Mg2TiSiO6 (R3) by r2SCAN0 → calculated band gap 6.15 eV
GeO6Si2 (#21), +1.5% uniaxial strain along [001] by GLLB-SC → calculated band gap 8.20 eV